Computed values

Formula & Space group & System & Functional & Remark & Result \\
\hline
amorphous InGaZnO_x (In/Ga/Zn molar ratio 1/4/1) & - & O atom (neighbours Ga at 1.85 Å (which has 4 O), Ga at 1.95 Å (5 O), In at 2.10 Å (5 O); 2.66 Å from the defect) at an O vacancy (charge 0; the missing O was bonded to 3 In and 1 Ga; nearest metals Ga at 1.6 Å, In at 1.8 Å, In at 2.6 Å, In at 2.7 Å and Ga at 3.2 Å) & r²SCAN with half a core hole & such values missed their lab check; a learned potential made the glass & shift of the onset of the O K-edge absorption (relative to the same atom without the defect) -0.26 eV; shift of the centroid of the O K-edge absorption (relative to the same atom without the defect) -0.12 eV \\
amorphous InGaZnO_x (In/Ga/Zn molar ratio 2/1/3) & - & In atom (bonded to 5 O; 2.28 Å from the defect) at an O vacancy (charge +2; the missing O was bonded to 3 In and 1 Zn; nearest metals In at 2.3 Å, In at 2.3 Å, In at 2.4 Å, Zn at 2.8 Å and Zn at 3.3 Å) & DFT (r2SCAN) & such values missed their lab check, which had only other elements; a learned potential made the glass & quadrupole coupling C_Q of ¹¹⁵In 293 MHz; field-gradient asymmetry η 0.47 \\
adsorbate-free Ir(111) surface & - & ordered monolayer of the phosphonic acid C2H7O3P (R-PO(OH)2 → RPO3H* + ½ H2, R = ethyl), 4.49 molecules per nm², 2 per cell & optB88-vdW on rev-vdW-DF2 geometries & not checked against measurements; a thicker slab probably binds a little more strongly & reaction energy per molecule (from the uncoated surface and the gas, negative if favourable) -1.52 eV \\
zirconium adatom on rhodium (100) & - & - & transition-state theory on RPBE with r²SCAN+rVV10's prefactor & the same calculation in r2SCAN+rVV10 missed its lab check on barriers & rate per path of hopping in the easiest direction (25 °C) 0.65 s⁻¹; rate per path of hopping in the easiest direction (100 °C) 210 s⁻¹; rate per path of hopping in the easiest direction (250 °C) 150000 s⁻¹; rate per path of hopping in the easiest direction (400 °C) 5.8e+06 s⁻¹ \\
monoclinic ordered Sc$_{0.125}$Al$_{0.875}$N & Cm & Pd interstitial defect, an ordered alloy & DD-RSH-CAM & - & distance from the Pd atom to its nearest neighbour, N (charge +4) 1.97 Å; distance from the Pd atom to its nearest neighbour, N (charge +2) 2.14 Å; distance from the Pd atom to its nearest neighbour, N (charge +1) 2.01 Å; distance from the Pd atom to its nearest neighbour, N (charge 0) 1.99 Å; distance from the Pd atom to its nearest neighbour, N (charge -2) 2.14 Å \\
amorphous GaZnO_x (Ga/Zn = 1/1) & - & Zn atom (bonded to 4 O; 3.57 Å from the defect) at an O vacancy holding one H (charge +1; as H on metal; the missing O was bonded to 2 Ga and 2 Zn; nearest metals Ga at 1.8 Å, Ga at 2.1 Å, Zn at 2.4 Å, Zn at 2.4 Å and Zn at 3.5 Å) & HSE06 on r²SCAN geometries & such values missed their lab check; a learned potential made the glass; the sign means little, as η is near 1 & quadrupole coupling C_Q of ⁶⁷Zn -13.8 MHz \\
Q³ α-cristobalite SiO$_2$(101) surface (4.9 SiOH nm⁻²) & - & band of the Si-O stretch of O bonded to Hf and Si (mixed with the Hf-O stretch of O bonded to Hf and Si; one mode per cell) at the reacting site before the step O-Hf(C5H5)2Cl* + H2O → O-Hf(C5H5)2(OH)* + HCl (earlier: HfCp2Cl2 binds at O-H and loses Cl as HCl), 1.6 nm² cell & r²SCAN+rVV10 & - & mean length of the stretching bonds 1.603 Å; Cartesian force constant between the bond's two atoms (along the bond) 26.4 eV/Å²; share of the named motion in the band 68 % \\
aqueous species Ba(C$_6$H$_5$O$_7$)(H$_2$O)$_5$⁻ & - & distorted dodecahedral, singlet, ligand bound by 1 alcohol OH and 2 carboxyl O, protonated at coordinated alcohol O; ligand, in any protonation state: citrate & B3LYP-D4/C-PCM with no outer waters & - & zero-point energy 606.4 kJ/mol \\
adsorbed zinc cluster of 6 atoms on clean RuAl(110) & - & unreacted with the surface & RPBE & the same calculation in r2SCAN+rVV10 missed its lab check; a larger cell may hold a lower, longer shape & energy of the heaped or upright form less the flat-lying form 1.56 eV \\
Zn$_2$SnO$_4$ (P$_{4122}$) with a 6.25% Zr fraction on the Sn sublattice (7.7×10²⁰ cm⁻³) & - & periodic array of neutral dopants, at the undoped r2SCAN lattice, no spin-orbit coupling & TASK on r²SCAN geometries & not checked against measurements & band velocity relative to the undoped band's (corrected for the array's band folding, conduction band, at the level that one electron per dopant would reach) 1; spectral weight kept by the unfolded band (conduction band, at the level that one electron per dopant would reach) 97 %; share of the band on Zr (conduction band, at the level that one electron per dopant would reach) 0.2 %; share of the band on the replaced atom before doping (conduction band, at the level that one electron per dopant would reach) 1.5 % \\
alpha-Al$_2$O$_3$ & R-3c & Cr atom occupying an Al lattice site, charge +1, spin 1, about C1 symmetry, nucleus: Al with 6 O at 1.83 to 2.02 Å, 2.83 Å from the atom with the most spin & PBEsol on HSE06 geometries & the isotropic part lacks core polarization & isotropic ²⁷Al hyperfine coupling a 4.46 MHz; axial ²⁷Al hyperfine coupling b (A∥ = a + 2b) 0.93 MHz \\
polar orthorhombic (Pca21) Hf0.5Zr0.5O2 with La on 6.25% of the cation sites, Ce on 3.12% of the cation sites and compensating vacancies on 1.56% of the O sites & - & stress-free, one quasi-random Zr15Hf14La2CeO63 cell, uniform polarization reversal through the tetragonal structure & DFT-LDA & the same calculation in r2SCAN+rVV10 missed its lab check; the tetragonal structure is distorted; real films switch at far lower fields & intrinsic coercive field from the path's steepest slope (forward) 13.9 MV/cm; intrinsic coercive field from the path's steepest slope (backward) 10.2 MV/cm \\
SiH$_3$* on Ru(10-15) bearing 2.4 pre-adsorbed N,N′-dimethylacetamidinate (Me-amd) ligands per nm² & - & 1.69 nm² cell, Me-amd: N,N'-dimethylacetamidinate & rev-vdW-DF2 & this method missed its lab check on clean surfaces; an adsorbed state may be short-lived & formation energy (against SiH4(g) and H2(g)) -2.29 eV \\
R3m InGaZnO$_4$ with 2.78% of the O atoms replaced by I (1.4×10²¹ cm⁻³) & - & crystal with Ga and Zn in separate layers, periodic array of neutral dopants, site beside 1 Ga and 3 Zn, at the undoped r2SCAN lattice, no spin-orbit coupling & HSE06 on r²SCAN geometries & this method missed its lab check & optical effective mass along c (undoped host with as many electrons in rigid bands) 0.534 m_e; optical effective mass perpendicular to c (undoped host with as many electrons in rigid bands) 0.424 m_e \\
gas-phase conversion of Sn(OH)$_2$Cl$_2$ to Sn(OH)$_3$Cl via protonolysis by H$_2$O with release of HCl & - & - & ωB97X-D3(BJ) & - & reaction entropy at 298 K and 1 bar 4.0 J/(mol K); zero-point contribution to the reaction enthalpy -6.7 kJ/mol \\
cubic Nb & Im-3m & Zn on Nb's site at the 1/2⟨111⟩ edge dislocation, Burgers vector 1/2⟨111⟩, line along ⟨112⟩, glide plane (110), one defect per 8.0 Å of line & DFT (PBEsol) & - & distance of its best site from the core's centre 0.8 Å \\